Simulation summary

h-BN in P63/mmc, hexagonal, under biaxial strain of +2% in the (0001) plane, other dimensions fixed by rev-vdW-DF2 → mean nearest-neighbor separation 1.478 Å, minimum distance from N to its nearest neighbors 1.478 Å, longest N–X distance (X = first-shell neighbor) 1.478 Å
Ge2InSbTe5 in P3m1, trigonal, under biaxial strain of +2.4% in the (0001) plane, other dimensions fixed by r2SCAN+rVV10 → mean nearest-neighbor separation 2.943 Å, minimum distance from Sb to its nearest neighbors 2.996 Å, longest Sb–X distance (X = first-shell neighbor) 3.250 Å
GeMg4O8Sn in P2/m, monoclinic, constrained to the Mg4HfSnO8 lattice by DFT (PBEsol) → mean nearest-neighbor separation 2.023 Å, ⟨dNN⟩ (Ge site, 6-fold coordination) 1.973 Å
beryllium zinc telluride (BeZn3Te4) in P3m1, trigonal, +1.8% shear deformation between [1-100] and [0001] by DFT (PBEsol) → mean nearest-neighbor separation 2.551 Å, minimum distance from Be to its nearest neighbors 2.444 Å, longest Be–X distance (X = first-shell neighbor) 2.535 Å
sodium lanthanum zirconium oxide (NaLaZr2O6) in Imm2, orthorhombic, under biaxial strain of +3.6% in the (001) plane, other dimensions fixed by DFT (PBEsol) → mean nearest-neighbor separation 2.178 Å, minimum distance from La to its nearest neighbors 2.393 Å, longest La–X distance (X = first-shell neighbor) 2.479 Å
BaMn2Bi2 in I4/mmm, on the lattice of BaMn2Sb2 by DFT (PBEsol) → mean nearest-neighbor separation 2.866 Å, ⟨dNN⟩ (Bi site, 4-fold coordination) 2.701 Å
tantalum titanium nitride (TaTiN2) in Imm2, orthorhombic, under biaxial strain of +3% in the (010) plane, other dimensions fixed by DFT (PBE) → mean nearest-neighbor separation 2.232 Å, minimum distance from Ta to its nearest neighbors 2.231 Å, longest Ta–X distance (X = first-shell neighbor) 2.232 Å
BHfNTi in R3m, rhombohedral, under biaxial strain of +1% in the (0001) plane, other dimensions fixed by DFT (PBE) → mean nearest-neighbor separation 2.257 Å, minimum distance from Ti to its nearest neighbors 2.246 Å, longest Ti–X distance (X = first-shell neighbor) 2.260 Å